Computed values

[r2SCAN] 3C-silicon carbide (space group F-43m), complex formed by a substitutional B impurity at the Si site and a substitutional B impurity at the C site (BSi–BC): E_b (positive = bound) for B_C⁰ + B_Si⁻ ⇌ (B_C–B_Si)⁻ = 0.56 eV, E_b (positive = bound) for B_C⁻ + B_Si⁻ ⇌ (B_C–B_Si)²⁻ = -0.52 eV
[r2SCAN+rVV10] Tl₃PS₄ (thallium tetrathiophosphate) (space group Pnma), (010)-oriented surface, outermost layer Tl, subsurface S, from the bulk band edges: CBM depth below vacuum = 2.89 eV
[HSE06] RhTeCl (space group C2/m): computed bandgap in the monolayer limit = 2.30 eV
[r2SCAN with HSE06 band edges] YWB₄ (space group Pbam), B monovacancy (VB), site multiplicity 4, Wyckoff letter h, frac. coords 0.21 0.81 0.5 (remark: further charges may be stable): (+/0) defect level above the top of the valence band = 0.18 eV, donor ionization energy (+/0) = 0.24 eV
[r2SCAN] orthorhombic perovskite EuNbO₃, (011)-oriented surface, outermost layer a half-occupied layer of Nb, subsurface O: shift of the outer Nb atoms toward the vacuum, relative to the slab midplane = -0.52 Å
[r2SCAN+rVV10 with HSE06 band edges] Mg₂HgZnSe₄ (space group I-42m), substitutional Li impurity at the Hg site (LiHg), optimal growth conditions for forming the defect (remark: further charges may be stable): defect formation energy at mid-gap = 0.34 eV
[HSE06] BaZn₂Si₂O₇ (space group Cmcm), substitutional Al impurity at the Si site (AlSi) (remark: further charges may be stable): (+/0) defect level above the top of the valence band = 0.52 eV, donor ionization energy (+/0) = 4.74 eV, acceptor ionization energy (0/-) = 1.06 eV, (0/-) defect level below the bottom of the conduction band = 4.21 eV
[r2SCAN] CuHg2BSe4 (space group I-4), (102) surface, ending in Se over CuHg2BSe and, on the other side, ending in 2 Se over CuHg2BSe: avg. surface energy γ_s = 0.23 J/m^2, mean direction-averaged surface stress (tensile positive) = 0.3 N/m
[r2SCAN] V₂Te₂O₉ (space group Fdd2), (110)-oriented surface, outermost layer O, subsurface O, O, Te, VO, TeO, VO₃ and 2 O: surface energy per unit area = 0.44 J/m^2
[r2SCAN] cubic Laves phase terbium dialuminide, (100)-oriented surface, outermost layer 2 Al, subsurface Tb: E_vac − E_F = 4.13 eV
[r2SCAN] monoclinic hafnia, complex formed by a N interstitial defect and a H interstitial defect (Nᵢ–Hᵢ) (remark: H_i–N_i(-2) can rearrange into a lower defect; the host may rearrange around H_i–N_i(-2); H_i–N_i can rearrange into a lower defect): metastable (-/2-) defect level above the top of the valence band = 2.08 eV
[r2SCAN] 4H-barium ruthenate (space group P6₃/mmc), (10-11)-oriented surface, outermost layer Ba, subsurface O: E_vac − E_F = 2.63 eV
[r2SCAN] Cr₄GeS₈ (space group F-43m), (100)-oriented surface, outermost layer 2 S, subsurface 2 S and 2 Cr, from the bulk band edges: CBM depth below vacuum = 5.39 eV
[r2SCAN+rVV10 with HSE06 band edges] Sr₃Si₂As₄ (space group C2/c), substitutional S impurity at the As site (SAs), 8f site, fractional coordinates 0.24, 0.43, 0.25: (+/0) defect level above the top of the valence band = 1.47 eV, donor ionization energy (+/0) = 0.03 eV
[r2SCAN with HSE06 band edges] BaRh₂Ge₄S₆ (space group Pbca), Rh monovacancy (VRh), optimal growth conditions for forming the defect: defect formation energy at mid-gap = 2.40 eV
[r2SCAN] Sc₃Cu₄Ge₄ (space group Immm): shortest Cu–Ge distance = 2.40 Å, shortest Sc–Ge distance = 2.83 Å
[HSE06] C16H36Ag2N4O5 (space group C2), (001) surface, ending in H over H, CH, CH (out of CH2) and H, from the bulk band edges: CBM depth below vacuum = -0.09 eV
[r2SCAN] AuIn₀.₅₂₄Al₁.₄₇₆ (space group Fm-3m), random solid solution: average nearest-neighbor distance d(Au–Al) = 2.64 Å, average nearest-neighbor distance d(Au–In) = 2.76 Å
[PBE0] alpha-quartz GeO2 (space group P3121), Hf on Ge's site next to P on Ge's site (remark: the host may rearrange around Hf_Ge–P_Ge(-1)): (+/-) defect level above the top of the valence band = 5.51 eV
[r2SCAN+rVV10 with HSE06 band edges] HgZnTe₂ (space group P-4m2), substitutional Li impurity at the Zn site (LiZn): acceptor ionization energy (0/-) = 0.02 eV, (0/-) defect level below the bottom of the conduction band = 0.95 eV
[r2SCAN+rVV10] LuOAt (space group P4/nmm): electron affinity (EA) of a single layer = 2.62 eV, layer thickness between outermost atomic planes = 6.06 Å, monolayer strain on release from the crystal = 0.0 %, interlayer spacing in the crystal = 9.43 Å, shortest distance between atoms in adjacent layers = 4.35 Å
[r2SCAN+U+rVV10] Mg₂MnBr₆ (space group P-31m): shortest Mg–Br distance = 2.67 Å, shortest Mn–Br distance = 2.69 Å
[HSE06] Ca₃Ga₂Ge₄O₁₄ (calcium gallogermanate) (space group C2), (100)-oriented surface, outermost layer O, subsurface Ca, from the bulk band edges: E_vac − E_VBM = 8.58 eV
[r2SCAN+U] BaFe₄O₇ (space group P6₃/m), (0001)-oriented surface, outermost layer BaO, subsurface Fe, from the bulk band edges: CBM depth below vacuum = 1.33 eV
[HSE06] 2H-molybdenum disulphide (space group P6₃/mmc), complex formed by a substitutional Se impurity at the S site and a substitutional Cl impurity at the S site (SeS–ClS): E_b (positive = bound) for Cl_S⁺ + Se_S⁰ ⇌ (Cl_S–Se_S)⁺ = 0.00 eV
[r2SCAN+rVV10] CaSn₂O₃ (space group Pnma): enthalpy of formation = -2.04 eV/atom
[r2SCAN] ZnAl₂S₄ (zinc thioaluminate) (space group Fd-3m): shortest Zn–S distance = 2.33 Å, shortest Al–S distance = 2.41 Å
[r2SCAN+rVV10] InGa₇Sb₈ (space group F-43m), (100)-oriented surface, outermost layer a half-occupied layer of Ga, subsurface 4 Sb: surface energy per unit area = 0.81 J/m^2
[HSE06] BaCuScS₃ (space group Cmcm), Ba-on-Cu antisite defect (BaCu): (+/0) defect level above the top of the valence band = 1.74 eV, donor ionization energy (+/0) = 0.03 eV
[r2SCAN] perovskite-type ScRh₃B, (111)-oriented surface, outermost layer a half-occupied layer of B, subsurface ScRh₃: surface energy per unit area = 2.30 J/m^2
[HSE06] Si (silicon), complex formed by a Cl interstitial defect and a C substitutional (Clᵢ–C_Si) (remark: the host may rearrange around C_Si–Cl_i(0)): (+/0) defect level above the top of the valence band = 0.94 eV, donor ionization energy (+/0) = 0.20 eV, acceptor ionization energy (0/-) = 1.11 eV, (0/-) defect level below the bottom of the conduction band = 0.03 eV
[r2SCAN with HSE06 band edges] Rb₂Pt(CN)₄ (rubidium tetracyanoplatinate(II)) (space group Imma), substitutional Er impurity at the Pt site (ErPt), chemical potential limit: equilibrium with host decomposition phases (remark: further charges may be stable): defect formation energy at mid-gap = 3.96 eV